First-principles data

1. tetragonal intermetallic W$_{4}$Mo$_{3}$ (I4/mmm, No. 139): GGA-PBEsol Hill-averaged shear modulus G$_{H}$ 141.2 GPa, Young's modulus (Voigt–Reuss–Hill average) 367.1 GPa, c$_{11}$ 520.1 GPa, c$_{12}$ 203.1 GPa, c$_{13}$ 193.6 GPa, c$_{33}$ 526.5 GPa
2. monoclinic Bi$_{3}$SbSe$_{3}$Te$_{3}$ (Cm, No. 8): PET-MAD-S 1.6+D3(BJ) (machine-learned potential) Hill-averaged shear modulus G$_{H}$ 16.63 GPa, Young's modulus (Voigt–Reuss–Hill average) 42.38 GPa, highest Gamma-point phonon wavenumber of the calculated cell 180.0 1/cm
3. trigonal MnSiSb$_{2}$ (P3m1, No. 156): MACE-MPA-0 (machine-learned potential) (remark: doubtful: it relaxed to a cell whose proportions differ from the given one's by over 8%) Hill-averaged shear modulus G$_{H}$ 6.41 GPa, Young's modulus (Voigt–Reuss–Hill average) 18.13 GPa, c$_{11}$ 37.90 GPa, c$_{12}$ 30.27 GPa, c$_{13}$ 33.34 GPa, c$_{33}$ 67.01 GPa
4. tetragonal intermetallic FeCoNi (I4mm, No. 107): EAM (force field) Hill-averaged shear modulus G$_{H}$ 56.22 GPa, Young's modulus (Voigt–Reuss–Hill average) 150.5 GPa, c$_{11}$ 264.8 GPa, c$_{12}$ 60.30 GPa, c$_{13}$ 143.1 GPa, c$_{33}$ 173.9 GPa [measured: FeCoNi (Fm-3m): shear modulus 60 GPa (polycrystal); FeCoNi (fcc, Fm-3m): Young's modulus 162.3 GPa (tensile test)]
5. cubic Al$_{4}$AsP$_{3}$ (P$\bar{4}$3m, No. 215): PET-MAD-S 1.6+D3(BJ) (machine-learned potential) Hill-averaged shear modulus G$_{H}$ 45.56 GPa, Young's modulus (Voigt–Reuss–Hill average) 114.6 GPa, highest Gamma-point phonon wavenumber of the calculated cell 429.7 1/cm, excess enthalpy over a mechanical mixture of F$\bar{4}$3m AlAs and F$\bar{4}$3m AlP 5.421 meV per atom, Hill-averaged Poisson ratio 0.257, theoretical Vickers hardness (H$_{v}$, empirical model) 6.879 GPa
6. rhombohedral LuScNi$_{2}$Sb$_{2}$ (lutetium scandium nickel antimonide) (R3m, No. 160): GGA-PBEsol Hill-averaged shear modulus G$_{H}$ 69.86 GPa, Young's modulus (Voigt–Reuss–Hill average) 173.1 GPa, c$_{11}$ 202.2 GPa, c$_{12}$ 62.63 GPa, c$_{13}$ 67.30 GPa
7. wurtzite AlP (P63mc): PET-OMat-S (machine-learned potential) Hill-averaged shear modulus G$_{H}$ 46.36 GPa, Young's modulus (Voigt–Reuss–Hill average) 117.3 GPa, c$_{11}$ 150.8 GPa, c$_{12}$ 59.34 GPa, c$_{13}$ 39.02 GPa, c$_{33}$ 171.6 GPa
8. Ca4Zr4S7O5 (P1): SevenNet-l3i5 (machine-learned potential) Hill-averaged shear modulus G$_{H}$ 26.37 GPa, Young's modulus (Voigt–Reuss–Hill average) 69.16 GPa, highest Gamma-point phonon wavenumber of the calculated cell 708.4 1/cm, Hill-averaged Poisson ratio 0.311, polycrystalline longitudinal sound velocity 5.253 km/s, aggregate shear-wave velocity V$_{S}$ 2.748 km/s
9. rhombohedral Sn$_{2}$S$_{3}$Se (R$\bar{3}$m, No. 166): MACE-MPA-0+D3(BJ) (machine-learned potential) Hill-averaged shear modulus G$_{H}$ 28.13 GPa, Young's modulus (Voigt–Reuss–Hill average) 70.66 GPa, c$_{11}$ 85.76 GPa, c$_{12}$ 26.56 GPa, c$_{13}$ 26.78 GPa, c$_{33}$ 104.0 GPa
10. cubic K$_{3}$TlCl$_{4}$ (potassium thallium chloride) (Pm$\bar{3}$m, No. 221): SevenNet-l3i5 (machine-learned potential) Hill-averaged shear modulus G$_{H}$ 8.56 GPa, Young's modulus (Voigt–Reuss–Hill average) 21.91 GPa, highest Gamma-point phonon wavenumber of the calculated cell 120.4 1/cm, excess enthalpy over a mechanical mixture of Fm$\bar{3}$m KCl and Fm$\bar{3}$m TlCl -6.92 meV per atom, Hill-averaged Poisson ratio 0.280, polycrystalline longitudinal sound velocity 3.118 km/s
11. orthorhombic Sn$_{2}$GeSi$_{2}$ (Imm2, No. 44): MACE-MPA-0 (machine-learned potential) Hill-averaged shear modulus G$_{H}$ 20.08 GPa, Young's modulus (Voigt–Reuss–Hill average) 54.30 GPa, Hill-averaged Poisson ratio 0.352, theoretical Vickers hardness (H$_{v}$, empirical model) 3.032 GPa
12. orthorhombic intermetallic Fe$_{3}$CoPtNi (Amm2, No. 38): MACE-MPA-0 (machine-learned potential) Hill-averaged shear modulus G$_{H}$ 70.19 GPa, Young's modulus (Voigt–Reuss–Hill average) 186.1 GPa, Hill-averaged Poisson ratio 0.325, polycrystalline longitudinal sound velocity 5.034 km/s, aggregate shear-wave velocity V$_{S}$ 2.561 km/s, Debye temperature (elastic) 369.0 K